Simulation summary

- AlGaS₂Te in Pmm2, shear strain of +3% between the [100] and [001] directions: SCAN0 calculated band gap 4.07 eV